Simulation summary

2D heterostructure HgI2/PtSe2 / r²SCAN+rVV10 with HSE06 band edges / electron barrier from the lower sheet into the upper: 0.220 eV
2D heterostructure Mo0.5W0.5S2/SnSe2 / r²SCAN+rVV10 with HSE06 band edges / electron barrier from the lower sheet into the upper: 1.04 eV
2D heterostructure SrFI/SiH / r²SCAN+rVV10 with HSE06 band edges / electron barrier from the lower sheet into the upper: 0.866 eV
CdBr2 on GaSe / r²SCAN+rVV10 with HSE06 band edges / electron barrier from the lower sheet into the upper: -0.176 eV
2D heterostructure PtTe2/MoTe2 / r²SCAN+rVV10 with HSE06 band edges / electron barrier from the lower sheet into the upper: -0.110 eV
2D heterostructure WSe2/BiClTe / r²SCAN+rVV10 with HSE06 band edges / electron barrier from the lower sheet into the upper: 0.893 eV
PtTe2 on WS2 / r²SCAN+rVV10 with HSE06 band edges / electron barrier from the lower sheet into the upper: -0.140 eV
PtSe2 on SnSe / r²SCAN+rVV10 with HSE06 band edges / electron barrier from the lower sheet into the upper: -0.649 eV
2D heterostructure Mo0.75W0.25S2/PtS2 / r²SCAN+rVV10 with HSE06 band edges / electron barrier from the lower sheet into the upper: 0.185 eV
2D heterostructure LaOBr/WSeTe / r²SCAN+rVV10 with HSE06 band edges / electron barrier from the lower sheet into the upper: 0.767 eV
ZrS2 on Mo0.75W0.25Se2 / r²SCAN+rVV10 with HSE06 band edges / electron barrier from the lower sheet into the upper: -1.19 eV
2D heterostructure WSi2N4/PtSeS / r²SCAN+rVV10 with HSE06 band edges / electron barrier from the lower sheet into the upper: 1.63 eV